Computed values

Sr2InSbO6 (space group P4/mmm)
functional: MACE-MPA-0+D3(BJ) (machine-learned potential)
volume per atom: 13.9 Å3/atom

RuNi2Pb (space group Fm-3m, cubic)
functional: MS2
volume per atom: 13.8 Å3/atom

InZnH3 (space group Pm-3m, cubic)
functional: DFT (PBEsol)
volume per atom: 10.9 Å3/atom

W2MoGeSi5 (space group Cm, monoclinic)
functional: PET-MAD-S 1.6 (machine-learned potential)
volume per atom: 13.6 Å3/atom